Si2H6(ads) → SiH3SiH2(ads) + H(ads) on acetylacetonate-covered Mo(110) (2.3 ligands/nm²), 1.75 nm² cell, acac: acetylacetonate
functional: harmonic transition-state theory on rev-vdW-DF2
remark: this method missed its lab check on clean surfaces' barriers; an adsorbed state may be short-lived; the layer has a lower arrangement that the search missed; further bonds break past the saddle
log10(k_rev/s⁻¹) at 300 °C, per site at unit coverages: 2.1

reaction Ir(EtCp)(chd)* + O* → Ir(cyclo[CH2CHCHCHCHCH])(EtCp)* + OH* on Ir(100), chd: 1,3-cyclohexadiene
functional: harmonic transition-state theory on RPBE//rev-vdW-DF2
remark: an adsorbate's ring lies on the surface, and has nearly left its metal; a lower path, on which other bonds change too, may exist
log10(k_rev/s⁻¹) at 300 °C, per site at unit coverages: -20.5

reaction Ru(cymene)(chd)* + O* → Ru(cyclo[CH2CHCHCHCHCH])(cymene)* + OH* on Ru(0001), chd: 1,3-cyclohexadiene, cymene: p-cymene
functional: harmonic transition-state theory on r2SCAN+rVV10//rev-vdW-DF2
remark: the same calculation in rev-vdW-DF2 missed its lab check on barriers; an adsorbate's ring lies on the surface, and has nearly left its metal
log10(k_rev/s⁻¹) at 300 °C, per site at unit coverages: -23.8